Computed values

r2SCAN+D4 run on P3N3Br8Cl2 (Cm) finished: magnetic moment per atom = 0.0 μ_B/atom
GGA-PBE run on NaGdF4 (P3) finished: magnetic moment per atom = 0.4 μ_B/atom
r²SCAN run on LaPtGe (I41md) finished: magnetic moment per atom = 0.0 μ_B/atom
r2SCAN+rVV10 run on beta-Cu3Sb finished: magnetic moment per atom = 0.0 μ_B/atom
r2SCAN+rVV10 run on vacancy-ordered double perovskite Rb2TiI6 finished: magnetic moment per atom = 0.0 μ_B/atom
r2SCAN+rVV10 run on IrTeI (P3m1) finished: magnetic moment per atom = 0.0 μ_B/atom
rev-vdW-DF2 run on HgIBr (Cmc21) finished: magnetic moment per atom = 0.0 μ_B/atom
r2SCAN+D4 run on (C2Cl6)(Cl2)2(NH3)2 (P-3m1) finished: magnetic moment per atom = 0.0 μ_B/atom